[harmonic transition-state theory on r2SCAN+rVV10//rev-vdW-DF2] reaction SiH3SiH2SiH2* → SiH2SiH2* + SiH3* on Si/Ti-terminated C54-TiSi2(131) (axes a < b < c) (remark: the same calculation in rev-vdW-DF2 missed its lab check on barriers; a bond is so stretched that an adsorbate may be little more than its pieces; the path may not begin at the reactant's pose): base-10 logarithm of the forward reaction rate constant in s⁻¹ at 200 °C = 6.6, base-10 logarithm of the forward reaction rate constant in s⁻¹ at 300 °C = 7.7, base-10 logarithm of the forward reaction rate constant in s⁻¹ at 400 °C = 8.5
[harmonic transition-state theory on RPBE//rev-vdW-DF2] surface reaction CH3C* + O* ⟶ CH2C* + OH* on the Rh(211) slab: log10 of the forward rate constant in site⁻¹ s⁻¹ at 200 °C and unit coverages = 2.1, log10 of the forward rate constant in site⁻¹ s⁻¹ at 300 °C and unit coverages = 3.9, log10 of the forward rate constant in site⁻¹ s⁻¹ at 400 °C and unit coverages = 5.1, log10 of the reverse rate constant in s⁻¹ at 300 °C, per site at unit coverages = 5.0
[harmonic transition-state theory on RPBE//rev-vdW-DF2] elementary step Mo(cyclo[CCHCHCHCHCH])(ads) → Mo(ads) + cyclo[CCHCHCHCHCH](ads) on the Mo(110) surface: base-10 logarithm of the forward reaction rate constant in s⁻¹ at 200 °C = 7.4, base-10 logarithm of the forward reaction rate constant in s⁻¹ at 300 °C = 8.4, base-10 logarithm of the forward reaction rate constant in s⁻¹ at 400 °C = 9.1, log10 of the reverse rate constant in s⁻¹ at 300 °C, per site at unit coverages = 12.5
[harmonic transition-state theory on RPBE//rev-vdW-DF2] the reaction CH3C(CH2)(O)C(CH2)CH2* → CH3C(CH2)(O)C(CH)CH2* + H* on Ru(10-11): base-10 logarithm of the forward reaction rate constant in s⁻¹ at 200 °C = 8.3, base-10 logarithm of the forward reaction rate constant in s⁻¹ at 300 °C = 9.1, base-10 logarithm of the forward reaction rate constant in s⁻¹ at 400 °C = 9.7, log10 of the reverse rate constant in s⁻¹ at 300 °C, per site at unit coverages = 6.0